Computed values

compound, symmetry, system, functional, m_h* (harmonic average over directions) [m_e]
HfSiO₄ (hafnium silicate), "P4̄2₁m, #113", at a pressure of 5 GPa, r2SCAN meta-GGA, 2.104